Calculated properties

CrCu8 (I4/mmm), (001) face, 5.4 Å film by HSEsol => electron work function 4.42 eV